First-principles data

PbMg2Cl6 (P-31m), +3.38% shear strain between [1-100] and [11-20] by LDA -> median energy of the optical transitions 8.424 eV, energy relative to the unstrained cell 1.441 meV/atom, shear stress 0.576 GPa
orthorhombic K₂CuAgHf₂Se₆ (Amm2) by r2SCAN -> median energy of the optical transitions 4.430 eV
tetragonal In₄Al₂Sb₃As₃ (P4̄m2), +1.2% biaxial strain in the (001) plane by TASK -> median energy of the optical transitions 4.375 eV
BaLu2PdO5 (P4/mbm), on the lattice of BaLa2PdO5 by PBEsol -> median energy of the optical transitions 6.167 eV
chalcopyrite silver aluminum diselenide (I4̄2d), -0.5% uniaxial strain along [001] by r2SCAN -> median energy of the optical transitions 5.855 eV, energy relative to the unstrained cell 0.058 meV/atom, uniaxial stress, positive in tension -0.146 GPa
Al3B3N3SbP2 (P31m) by PBEsol -> median energy of the optical transitions 5.173 eV
cubic sodium ytterbium fluoride NaYbF₃ (Pm3̄m) by HLE17 (remark: 4f levels left out) -> median energy of the optical transitions 16.22 eV
rhombohedral potassium scandium niobium oxide KSc₂NbO₆ (R3) by LAK -> median energy of the optical transitions 8.202 eV
tetragonal beryllium calcium oxide BeCaO₂ (I4̄2d), +1.5% biaxial strain in the (001) plane by PBEsol -> median energy of the optical transitions 9.084 eV, energy relative to the unstrained cell 3.387 meV/atom, mean in-plane stress, positive in tension 3.778 GPa
zinc-blende magnesium selenide (F4̄3m), +1.5% biaxial strain in the (001) plane by PBEsol -> median energy of the optical transitions 5.858 eV, energy relative to the unstrained cell 1.319 meV/atom, mean in-plane stress, positive in tension 0.561 GPa
orthorhombic ordered Hg₀.₇₅Cd₀.₂₅S₀.₅Se₀.₅ (Cmm2), on the lattice of Hg3ZnS2Se2 by r2SCAN -> median energy of the optical transitions 3.269 eV
orthorhombic ordered MgS₀.₂₅Se₀.₅Te₀.₂₅ (Aem2) by GW (G0W0@HSE06) -> median energy of the optical transitions 7.544 eV